DFT results

bare W(110), surface W atom (bonded to 10 W, and to Al of the adsorbate; level with the adsorbate-free surface's top heavy atom) beside intact adsorbed AlMe2Cl, coverage 0.88 per nm²
functional: r2SCAN ΔSCF on r2SCAN+rVV10 geometries
remark: its lab check passed, but had no case like this; at best metastable, as a reacted form is lower
W 4f7/2 binding energy (referenced to the Fermi level, calibrated to one measured line): 31.03 eV
binding energy offset of the tungsten 4f7/2 photoemission peak from the substrate's own peak: -0.36 eV
W 4f7/2 XPS shift due to initial-state effects, measured from the substrate's own peak: -0.22 eV
final-state term of ΔEB(W 4f7/2) relative to the substrate peak: -0.14 eV